Calculated properties

According to r2SCAN+rVV10, the band of the Ge-H stretch of GeH bonded to two Ge (one mode per cell) at the reacting site after the step GeH3* → GeH* + H2(g) (at the two atoms of one dimer (Ge-GeH3 and Ge-H)) on otherwise H-terminated Ge(001)-2×1 (2.6 nm² supercell) (remark: the product may have lower forms) has a vibrational frequency in the harmonic approximation of 1812 cm-1, an anharmonic frequency (Morse estimate) of 1730 cm-1 and a harmonic frequency ω of the deuterated analog (D for H) of 1290 cm-1.